DFT results

Calculations on Ga2Al3N5 in R3m with r²SCAN yield a lowest Γ-point phonon frequency excluding acoustic modes (imaginary reported as negative) of 99.44 cm⁻¹, an average lattice thermal conductivity at 300 K of 133.1 W/m·K, a κ_L perpendicular to c at 300 K of 160.9 W/m·K and an orientation-averaged phonon thermal conductivity at 300 K for isotopically pure material of 142.4 W/m·K.
With GGA-PBEsol, we obtain for Ba2RuRhGe2 in P-4m2 (-1% uniaxial strain along [100]) a lowest Γ-point phonon frequency excluding acoustic modes (imaginary reported as negative) of 71.41 cm⁻¹.
Calculations on AgGa2AsS2 in I-4m2 (at 1 GPa) with r²SCAN yield a lowest Γ-point phonon frequency excluding acoustic modes (imaginary reported as negative) of 42.16 cm⁻¹.
Calculations on CaMg6In2 in P4/mmm with HSE yield a lowest Γ-point phonon frequency excluding acoustic modes (imaginary reported as negative) of 58.20 cm⁻¹.
Calculations on LaAu2GeSi in I4mm with HSE yield a lowest Γ-point phonon frequency excluding acoustic modes (imaginary reported as negative) of 49.85 cm⁻¹.
With PET-MAD-S 1.6 (machine-learned potential), we obtain for Cd2Sn2AsP3 in C2 a lowest Γ-point phonon frequency excluding acoustic modes (imaginary reported as negative) of 56.40 cm⁻¹.
Calculations on TiHfNiAu in P4mm with GGA-PBEsol yield a lowest Γ-point phonon frequency excluding acoustic modes (imaginary reported as negative) of 99.78 cm⁻¹, a basal-plane resistivity due to electron-phonon scattering at 300 K of 16.20 μΩ·cm, a 300 K lattice-scattering resistivity along c of 24.32 μΩ·cm, a λ_ep of 0.253 and an electron mean free path λ (300 K) of 7.441 nm.
Calculations on MgCuIn in F-43m with r²SCAN yield a lowest Γ-point phonon frequency excluding acoustic modes (imaginary reported as negative) of 152.9 cm⁻¹, a λ_ep of 0.312 and an electron mean free path λ (300 K) of 18.82 nm.